DFT results

* Au14 Ge1 Mn1 (space group Amm2, No. 38): DFT-HSE06 average DOS within approximately ±0.4 eV of the Fermi level 0.297 states/eV per atom, degree of spin polarisation around E_F -1.48 %, largest local spin magnetic moment μ_spin 4.539 μ_B
* B4 Ir5 La2 (space group Fmmm, No. 69), neutral B monovacancy (V_B), 33-atom cell: DFT-HSE06 average DOS within approximately ±0.4 eV of the Fermi level 0.146 states/eV per atom
* GaSiTe4 (space group I-4): DFT-HSE06 average DOS within approximately ±0.4 eV of the Fermi level 0.556 states/eV per atom
* Cu4 In1 Mg1 (space group F4̄3m, No. 216): DFT-PBEsol average DOS within approximately ±0.4 eV of the Fermi level 0.395 states/eV per atom
* P3 Pd6 Y2 (space group P31m, No. 157): r2SCAN-L average DOS within approximately ±0.4 eV of the Fermi level 0.440 states/eV per atom
* Y2Pt4InGe3 (space group C222): DFT-PBEsol average DOS within approximately ±0.4 eV of the Fermi level 0.535 states/eV per atom
* Al3 Ir1 Ni2 Y3 (space group P31m, No. 157): DFT-PBEsol average DOS within approximately ±0.4 eV of the Fermi level 0.759 states/eV per atom
* Ca2LaAlN (space group P4/mmm), neutral La-on-Ca antisite, 30-atom cell: r2SCAN+rVV10 average DOS within approximately ±0.4 eV of the Fermi level 0.656 states/eV per atom
* Cu1 Pd9 Zr2 (space group P4/mmm, No. 123): DFT (LDA) average DOS within approximately ±0.4 eV of the Fermi level 0.663 states/eV per atom
* Ag1 Al4 Cu3 La2 (space group P4̄m2, No. 115), neutral La-on-Cu antisite (La_Cu) (4-fold site), 30-atom cell: r2SCAN+SOC average DOS within approximately ±0.4 eV of the Fermi level 0.493 states/eV per atom
* Ti6NbMoC4 (space group R3m), Pb substituting for Ti (site 1 of 2), 1 in 12: DFT-HSE06 average DOS within approximately ±0.4 eV of the Fermi level 0.464 states/eV per atom
* Ag7 Al1 (space group Fm3̄m, No. 225), Al-site Ge (Ge_Al), 1 in 4: DFT-HSE06 average DOS within approximately ±0.4 eV of the Fermi level 0.205 states/eV per atom
* Ir4 La2 Sb1 Sn3 (space group P4̄m2, No. 115): DFT-PBEsol average DOS within approximately ±0.4 eV of the Fermi level 0.514 states/eV per atom
* Co1 Fe1 Hf1 Si2 (space group I4̄m2, No. 119), neutral Si-on-Co antisite (Si_Co), 25-atom cell: DFT-PBEsol average DOS within approximately ±0.4 eV of the Fermi level 0.560 states/eV per atom
* MgAgSb (space group I-4c2), Au substituting for Ag (9-fold site), 1 in 8: DFT-PBEsol average DOS within approximately ±0.4 eV of the Fermi level 0.120 states/eV per atom
* Hf2ZrN (space group Pnna): vdW-DF3-opt1 average DOS within approximately ±0.4 eV of the Fermi level 0.659 states/eV per atom
* Pd5 Se2 (space group C2/c, No. 15): DFT-r2SCAN average DOS within approximately ±0.4 eV of the Fermi level 0.599 states/eV per atom
* Cu3 Sr1 (space group C2/m, No. 12), Sr-site La (La_Sr) (20-fold site), 1 in 9: DFT-HSE06 average DOS within approximately ±0.4 eV of the Fermi level 0.374 states/eV per atom
* Pd3 S1 (space group Cmcm, No. 63), Pd-site Mo (Mo_Pd) (10-fold site), 1 in 24: DFT-PBEsol average DOS within approximately ±0.4 eV of the Fermi level 0.560 states/eV per atom
* Ir2 Nb1 Ru1 (space group P4/mmm, No. 123), neutral Ir monovacancy (V_Ir), 32-atom cell: r2SCAN+D3(BJ)+SOC average DOS within approximately ±0.4 eV of the Fermi level 0.709 states/eV per atom
* Al1 In3 N3 P1 (space group P3m1, No. 156), N-site O (O_N) (next to 1 Al), 1 in 12: DFT (LDA) average DOS within approximately ±0.4 eV of the Fermi level 0.124 states/eV per atom
* Ag2 Mg1 Sn1 (space group P4/mmm, No. 123), Sn-site Al (Al_Sn), 1 in 8: DFT-PBEsol average DOS within approximately ±0.4 eV of the Fermi level 0.295 states/eV per atom
* Au1 Co4 Zr1 (space group F4̄3m, No. 216): r2SCAN+rVV10 average DOS within approximately ±0.4 eV of the Fermi level 0.991 states/eV per atom, degree of spin polarisation around E_F -55.80 %, largest local spin magnetic moment μ_spin 1.807 μ_B
* Al8 Cu2 Mo1 W1 (space group P312, No. 149), Al-site Ga (Ga_Al) (next to 6 Al, 3 Cu and 3 W), 1 in 24: DFT-HSE06 average DOS within approximately ±0.4 eV of the Fermi level 0.430 states/eV per atom